Calculated properties

Sc6As5S (C2/m) / r2SCAN / ΔH_f -1.71 eV per atom
Y2Se3 (diyttrium triselenide) (#166) / r2SCAN+rVV10 / ΔH_f -2.11 eV per atom
Tm2O3 (Ia-3) / HSE06 / ΔH_f -3.80 eV per atom [measured: formation enthalpy = -451.8 kcal/mol (298 K, combustion calorimetry)]
ScPt9In4 intermetallic (#194) / r2SCAN / ΔH_f -0.71 eV per atom
HfFePt2 (I4/mmm) / r2SCAN / ΔH_f -0.84 eV per atom
MgCs2SiS4 (#15) / HSE06 / ΔH_f -1.30 eV per atom
Nb7ReB8O32 (I-42m) / r2SCANh / ΔH_f -2.69 eV per atom
GaIn5Zn6As6Te6 (#25) / r2SCAN+rVV10 / ΔH_f -0.44 eV per atom